DFT results

formula & case & theory & remark & share of the assigned vibration in the band [%] \\
\hline
dimerized Si(100) slab (2×1 reconstruction, one terminal H per dimer atom) & band of the rock of CH3 bonded to C (mixed with the rock of CH2 bonded to C and N; the highest in wavenumber of 4 such; one mode per cell) at the reacting site after the step Si-H* + Hf(NEtMe)4 → Si-Hf(NEtMe)3* + HNEtMe, simulation cell of 1.2 nm² & r2SCAN+rVV10 & the product may have lower forms & 22 \\
OH-terminated amorphous SiO2 (4.1 OH nm⁻²) & band of the torsion of OH bonded to Si (mixed with the motion of the slab's own bonds; one mode per cell) at the reacting site after the step O-H* + SiMe3Cl → O-SiMe3* + HCl, simulation cell of 1.5 nm² & r2SCAN+rVV10 & one small patch, and a learned potential made the glass; the product may have lower forms; less sure, as it couples to atoms that were held & 43 \\